First-principles data

Task: estimate the HSE06 hybrid DFT result for potassium in an interstitial position in low quartz (silica) (total magnetic moment 0 μB for q = +1 and 1 μB for q = 0) (remark: one charge is never the lowest (negative U); from an extrapolated curve; such values missed their lab check).
Answer: relaxation energy (charge 0, from the geometry of charge +1) 3.16 eV

Q: What does HSE06 hybrid DFT give for an oxygen-site vacancy in A-type lanthanum oxide (O site in a shell of 4 La, mean radius 2.39 Å, charge states -1 and -2 with net moments of 1 μB and 2 μB respectively, the -1 state being metastable) (remark: one charge is never the lowest (negative U); the spin is unsure; such values missed their lab check)?
A: The relaxation energy (charge -1, from the geometry of charge -2) is 0.77 eV, the Huang Rhys factor (charge -1, from the geometry of charge -2) is 24, the effective phonon energy (charge -1, along the -1/-2 configuration coordinate) is 24 meV, the relaxation energy (charge -2, from the geometry of charge -1) is 0.73 eV, the Huang Rhys factor (charge -2, from the geometry of charge -1) is 24 and the effective phonon energy (charge -2, along the -1/-2 configuration coordinate) is 22 meV.